monoclinic Mg2C3 (C2/m) / RPA@r2SCAN / E_form: 0.1 eV per atom [expt.: Mg2C3 (Pnnm): formation enthalpy = 79.5 kJ/mol (298 K)]
orthorhombic CdLiCl3 (Cmc21) / HSE06+D3(BJ) (remark: doubtful: it includes the strain energy of another functional's geometry) / E_form: -1.6 eV per atom
monoclinic ordered ZnSe0.5Te0.5 (Cm) / PET-OMat-S (machine-learned potential) / E_form: -0.6 eV per atom
U2W (I4/mmm) / MACE-MPA-0 (machine-learned potential) / E_form: 0.2 eV per atom
trigonal VSn2Se4Te2 (P3m1) / LDA (remark: doubtful: it includes the strain energy of another functional's geometry) / E_form: -0.1 eV per atom
Y3Co7Au2 (R-3m) / MACE-MPA-0 (machine-learned potential) / E_form: -0.2 eV per atom
orthorhombic NbTi3O8 (Cmmm) / MACE-MPA-0 (machine-learned potential) / E_form: -2.8 eV per atom
tetragonal PdRh6Co (P4/mmm) / PET-OMat-S (machine-learned potential) / E_form: 0.1 eV per atom